At the r2SCAN+rVV10 level, the reaction C5H4N* + H2 → pyridine + H* at a full inhibitor layer of pyridine (bound by pyridine → C5H4N* + ½ H2; 4.2 per nm²) on bare Pt(111) (1.67 nm² cell) (remark: this method missed its lab check on layers' densities and losses) shows an E_des of the gaseous product of 1.14 eV.

According to rev-vdW-DF2//r2SCAN+rVV10, the reaction Co(C5H5)* + H2 → CoH* + CpH on TiN(111), with a full layer of O in the places of the next N, and H on one O in three, carrying the product of O-H* + CoCp2 → O-Co(C5H5)* + CpH (0.93 nm² cell) (remark: not checked against measurements; the precursor's own reaction is doubtful; the reference surface isn't in its lowest form) has an E_des of the gaseous product of 1.92 eV.